crystal	space group	system	method	remark	result
monoclinic HfO2	P21/c	N on O's site next to Y on Hf's site	DFT (r2SCAN)	the host may rearrange around N_O–Y_Hf(+2); the host may rearrange around N_O(+3)	complex binding energy for N_O••• + Y_Hf′ ⇌ (N_O–Y_Hf)•• (positive means attraction) 0.98 eV
alpha-Al2O3	R-3c	C on Al's site next to Cl on O's site	hybrid DFT (HSE06)	a lower state of C_Al–Cl_O(+3) may be missing; C_Al–Cl_O can rearrange into a lower defect	complex binding energy for C_Al•• + Cl_O• ⇌ (C_Al–Cl_O)••• (positive means attraction) 0.87 eV
beta-silicon nitride	-	(O_N–Si_N) defect complex	DFT (r2SCAN)	the host may rearrange around O_N(0)	complex binding energy for O_N× + Si_N′ ⇌ (O_N–Si_N)′ (positive means attraction) 0.91 eV
hexagonal gallium(III) nitride	-	(In_Ga–V_Ga) defect complex	hybrid DFT (HSE06)	In_Ga–v_Ga(+1) can rearrange into a lower defect; In_Ga–v_Ga can rearrange into a lower defect	complex binding energy for In_Ga× + V_Ga• ⇌ (In_Ga–V_Ga)• (positive means attraction) -0.03 eV
m-zirconium dioxide	-	(Si_Zr–Ta_Zr) defect complex	PBE0	some electrons of Si_Zr–Ta_Zr(-2) may be the host's own; some electrons of Si_Zr(-2) may be the host's own	complex binding energy for Si_Zr′′ + Ta_Zr× ⇌ (Si_Zr–Ta_Zr)′′ (positive means attraction) 0.11 eV
InGaZnO4 (IGZO)	P2/m, monoclinic	(Li_Zn–F_i) defect complex, an ordered alloy	hybrid DFT (HSE06)	Li_Zn–F_i(+2) can rearrange into a lower defect; Li_Zn–F_i can rearrange into a lower defect; F_i can rearrange into a lower defect	complex binding energy for Fermi energy at the valence band edge (positive means attraction) 0.32 eV
Si2N2O	Cmc21	vacancy of N next to interstitial H	PBE0	v_N–H_i(0) can rearrange into a lower defect; v_N–H_i can rearrange into a lower defect; v_N can rearrange into a lower defect	complex binding energy for V_N′ + H_i• ⇌ (V_N–H_i)× (positive means attraction) 2.86 eV
bixbyite indium(III) oxide	Ia-3, cubic	(Hf_In–V_O) defect complex	DFT (r2SCAN)	-	complex binding energy for Hf_In• + V_O•• ⇌ (Hf_In–V_O)••• (positive means attraction) -1.01 eV; complex binding energy for Hf_In• + V_O• ⇌ (Hf_In–V_O)•• (positive means attraction) -0.80 eV
α-quartz silicon dioxide	-	(As_Si–H_i) defect complex	hybrid DFT (HSE06)	As_Si–H_i(+2) is lower with its parts further apart	complex binding energy for As_Si• + H_i• ⇌ (As_Si–H_i)•• (positive means attraction) -1.41 eV
ordered Hf0.5Zr0.5O2	Pc, monoclinic	(Mg_Hf–W_Hf) defect complex, an ordered alloy	DFT (r2SCAN)	the host may rearrange around Mg_Hf–W_Hf(+3); the host may rearrange around Mg_Hf(+1); a lower state of Mg_Hf(+1) may be missing	complex binding energy for Mg_Hf• + W_Hf•• ⇌ (Mg_Hf–W_Hf)••• (positive means attraction) 0.21 eV
ZrSiO4 (zirconium orthosilicate)	I4_1/amd, tetragonal	(F_O–N_O) defect complex	hybrid DFT (HSE06)	-	complex binding energy for Fermi energy at mid-gap (positive means attraction) 0.61 eV; complex binding energy for neutral pair from neutral constituents (positive means attraction) 3.91 eV
beta-gallium(III) oxide	-	(Zn_Ga–H_i) defect complex	hybrid DFT (HSE06)	-	complex binding energy for Fermi level at the host's own trapped hole's level (positive means attraction) -0.01 eV; complex binding energy for Fermi energy at mid-gap (positive means attraction) 0.74 eV; complex binding energy for Fermi energy at the conduction band edge (positive means attraction) 0.74 eV; complex binding energy for neutral pair from neutral constituents (positive means attraction) 3.95 eV
wurtzite aluminum nitride	P6_3mc, hexagonal	(O_N–N_i) defect complex	hybrid DFT (HSE06)	O_N–N_i(+3) is lower with its parts further apart; the host may rearrange around O_N–N_i(+3)	complex binding energy for Fermi energy at the valence band edge (positive means attraction) -1.68 eV
diamond cubic silicon	Fd-3m, cubic	(S_Si–C_i) defect complex	hybrid DFT (HSE06)	S_Si–C_i(0) can rearrange into a lower defect; S_Si–C_i(0) has rearranged away from the named sites; S_Si–C_i can rearrange into a lower defect	complex binding energy for S_Si× + C_i× ⇌ (S_Si–C_i)× (positive means attraction) 2.75 eV
HfSiO4 (hafnium orthosilicate)	I4_1/amd, tetragonal	(La_Hf–H_i) defect complex	hybrid DFT (HSE06)	-	complex binding energy for La_Hf• + H_i• ⇌ (La_Hf–H_i)•• (positive means attraction) 0.13 eV; complex binding energy for La_Hf× + H_i• ⇌ (La_Hf–H_i)• (positive means attraction) 0.26 eV; complex binding energy for La_Hf′ + H_i• ⇌ (La_Hf–H_i)× (positive means attraction) 0.51 eV; complex binding energy for La_Hf′ + H_i′ ⇌ (La_Hf–H_i)′′ (positive means attraction) -0.07 eV
rutile GeO2	P42/mnm	Ga on Ge's site next to N on O's site	hybrid DFT (HSE06)	-	complex binding energy for Ga_Ge′ + N_O× ⇌ (Ga_Ge–N_O)′ (positive means attraction) -0.17 eV; complex binding energy for Ga_Ge′ + N_O′ ⇌ (Ga_Ge–N_O)′′ (positive means attraction) -0.84 eV
zinc-blende GaP	F-43m	Zn on Ga's site next to a vacancy of Ga	DFT (r2SCAN)	Zn_Ga–v_Ga(-1) can rearrange into a lower defect; the host may rearrange around Zn_Ga–v_Ga(-1); Zn_Ga–v_Ga can rearrange into a lower defect; v_Ga can rearrange into a lower defect	complex binding energy for Zn_Ga′ + V_Ga× ⇌ (Zn_Ga–V_Ga)′ (positive means attraction) 0.01 eV
hexagonal La2O3	P-3m1	Sr on La's site next to Y on La's site	DFT (r2SCAN)	-	complex binding energy for Sr_La′ + Y_La× ⇌ (Sr_La–Y_La)′ (positive means attraction) 0.00 eV